DD-RSH-CAM gives Er substituting for C in 4H-SiC in #186 (site 2a, first coordination shell 4 × Si, average site–Si distance 1.89 Å) a nearest-neighbour Er–Si distance, charge state +2 of 2.36 Å, an Er dopant offset from the lattice site at q = +2 of 0.98 Å, a nearest-neighbour Er–Si distance, charge state +1 of 2.34 Å, an Er dopant offset from the lattice site at q = +1 of 0.95 Å, a nearest-neighbour Er–C distance, charge state -1 of 2.41 Å and an Er dopant offset from the lattice site at q = -1 of 0.94 Å.